Computed values

Q: What does r2SCAN give for Mg4PdTl (space group I422)?
A: The calculated energy gap is 0.0 eV.

Task: estimate the optB88-vdW result for Mg3PdAl3Ge2 (space group P-62m).
Answer: calculated energy gap 0.0 eV

Task: estimate the r2SCAN result for Ga3AlSeTe5 (space group Cm).
Answer: calculated energy gap 0.8 eV

Q: What does MN15-L give for Ag7P (space group Fm-3m)?
A: The calculated energy gap is 0.0 eV.

Task: estimate the LDA result for Ga₃In₃SSe₂Te₃ (space group P1, #1).
Answer: calculated energy gap 0.3 eV

Q: What does r2SCAN give for ordered Zr₀.₅Hf₀.₅O₂ (space group I4₁/a, #88)?
A: The calculated energy gap is 4.8 eV.

Experimentally, Be2Ru (phase not stated) has a band gap of 0 eV (a metal, no gap).
Q: What does HSE06 give for Be₂Ru (space group P6₃/mmc, #194)?
A: The calculated energy gap is 0.0 eV.

Q: What does AM05 give for S₂SeTeZn₄ (space group Pm, #6)?
A: The calculated energy gap is 0.9 eV.